DFT results

rev-vdW-DF2 run on H2O2 adsorbate on the clean (111) surface of platinum, coverage 0.94 per nm², intact (remark: at best metastable, as a reacted form is lower in r2SCAN+rVV10) finished: shortest O(adsorbate)-Pt(surface) bond length = 2.33 angstrom